{"compound": "C3H3N7S3", "space_group": "P-1, #2", "method": "r2SCAN+D3(BJ)", "a-axis lattice constant [Å]": 5.112, "lattice parameter c [Å]": 10.04, "volumetric mass density [g cm⁻³]": 1.789, "average distance from each atom to its closest neighbor [Å]": 1.298}
{"compound": "InBi", "space_group": "P4/nmm", "system": "+0.8% biaxial strain in the (110) plane", "method": "r²SCAN", "a-axis lattice constant [Å]": 4.876, "lattice parameter c [Å]": 5.352, "volumetric mass density [g cm⁻³]": 8.453, "average distance from each atom to its closest neighbor [Å]": 3.090, "shortest Bi nearest-neighbour distance [Å]": 3.090, "maximum distance from Bi to its first-shell neighbors [Å]": 3.090, "expt.": "unstrained InBi (tetragonal, P4/nmm): a = 5.014, c = 4.784 Å"}
{"compound": "CrPd9Ag2", "space_group": "P4/mmm", "system": "spins ferromagnetic", "method": "r²SCAN", "a-axis lattice constant [Å]": 3.944, "lattice parameter c [Å]": 11.77, "volumetric mass density [g cm⁻³]": 11.12, "average distance from each atom to its closest neighbor [Å]": 2.759}
{"compound": "ZrYN2", "space_group": "P4/mmm, #123", "method": "r²SCAN", "a-axis lattice constant [Å]": 3.343, "lattice parameter c [Å]": 4.723, "volumetric mass density [g cm⁻³]": 6.548, "average distance from each atom to its closest neighbor [Å]": 2.361}
{"compound": "In6AuCuPd8", "space_group": "I4/mmm, #139", "method": "r²SCAN", "a-axis lattice constant [Å]": 4.631, "lattice parameter c [Å]": 25.13, "volumetric mass density [g cm⁻³]": 11.10, "average distance from each atom to its closest neighbor [Å]": 2.784}
{"compound": "Ga3InSb2As2", "space_group": "P3m1, #156", "system": "uniaxial [1-100] strain of +2.4%", "method": "r²SCAN", "a-axis lattice constant [Å]": 4.305, "lattice parameter c [Å]": 14.01, "volumetric mass density [g cm⁻³]": 5.385, "average distance from each atom to its closest neighbor [Å]": 2.577, "shortest Sb nearest-neighbour distance [Å]": 2.625, "maximum distance from Sb to its first-shell neighbors [Å]": 2.742}
{"compound": "Au9CuAg2", "space_group": "Cmmm", "system": "at 8 GPa", "method": "r²SCAN", "a-axis lattice constant [Å]": 3.961, "b [Å]": 12.12, "lattice parameter c [Å]": 8.110, "volumetric mass density [g cm⁻³]": 17.51, "average distance from each atom to its closest neighbor [Å]": 2.791, "shortest Cu nearest-neighbour distance [Å]": 2.763}
{"compound": "GaZr4Si", "space_group": "I422, #97", "system": "at 1.5 gigapascals", "method": "r²SCAN", "a-axis lattice constant [Å]": 6.633, "lattice parameter c [Å]": 5.356, "volumetric mass density [g cm⁻³]": 6.520, "average distance from each atom to its closest neighbor [Å]": 2.788, "shortest Si nearest-neighbour distance [Å]": 2.678, "maximum distance from Si to its first-shell neighbors [Å]": 2.843}
{"compound": "GaLaN2", "space_group": "P3_121, #152", "system": "uniaxial [0001] strain of -3.6%", "method": "HSE06", "a-axis lattice constant [Å]": 5.715, "lattice parameter c [Å]": 6.285, "volumetric mass density [g cm⁻³]": 6.631, "average distance from each atom to its closest neighbor [Å]": 2.043, "shortest La nearest-neighbour distance [Å]": 2.479, "maximum distance from La to its first-shell neighbors [Å]": 2.499}
{"compound": "HgCd2MgTe4", "space_group": "P3m1, #156", "system": "ordering with P3m1 symmetry, 20% of pairs unlike", "method": "HSE06", "a-axis lattice constant [Å]": 4.623, "lattice parameter c [Å]": 15.11, "volumetric mass density [g cm⁻³]": 5.700, "average distance from each atom to its closest neighbor [Å]": 2.826}
{"compound": "Cu2Pt2Zr3Hf5", "space_group": "Cm, #8", "system": "at 1.5 gigapascals", "method": "r²SCAN", "a-axis lattice constant [Å]": 9.088, "b [Å]": 9.097, "lattice parameter c [Å]": 5.968, "volumetric mass density [g cm⁻³]": 12.25, "average distance from each atom to its closest neighbor [Å]": 2.829, "shortest Cu nearest-neighbour distance [Å]": 2.817}
{"compound": "InB3N4", "space_group": "Amm2, #38", "system": "biaxially strained by -0.75% in the (010) plane", "method": "HSE06", "a-axis lattice constant [Å]": 2.620, "b [Å]": 7.123, "lattice parameter c [Å]": 8.253, "volumetric mass density [g cm⁻³]": 4.382, "average distance from each atom to its closest neighbor [Å]": 1.520, "shortest N nearest-neighbour distance [Å]": 1.313}
{"compound": "RhPtCa2Si2", "space_group": "P2_1/m, #11", "method": "r²SCAN", "a-axis lattice constant [Å]": 7.250, "b [Å]": 4.047, "lattice parameter c [Å]": 8.103, "volumetric mass density [g cm⁻³]": 6.066, "average distance from each atom to its closest neighbor [Å]": 2.634, "β angle of the conventional unit cell [deg]": 90.03}
{"compound": "VPO5", "space_group": "P4/nmm, #129", "system": "initial structure: P4/nmm", "method": "r²SCAN", "a-axis lattice constant [Å]": 6.187, "volumetric mass density [g cm⁻³]": 3.322, "average distance from each atom to its closest neighbor [Å]": 1.548, "minimum V–neighbor distance d_min [Å]": 1.584}
{"compound": "Ta2BaSe2S4", "space_group": "Cm, #8", "system": "at 1 gigapascals", "method": "HSE06", "a-axis lattice constant [Å]": 11.75, "b [Å]": 4.698, "lattice parameter c [Å]": 9.449, "volumetric mass density [g cm⁻³]": 5.316, "average distance from each atom to its closest neighbor [Å]": 2.416, "shortest Ta nearest-neighbour distance [Å]": 2.244}
{"compound": "WMoZr6N12", "space_group": "Cm, #8", "system": "uniaxial [010] strain of +0.5%", "method": "r²SCAN", "a-axis lattice constant [Å]": 10.91, "b [Å]": 8.632, "lattice parameter c [Å]": 5.316, "volumetric mass density [g cm⁻³]": 6.602, "average distance from each atom to its closest neighbor [Å]": 1.984, "shortest Mo nearest-neighbour distance [Å]": 1.831}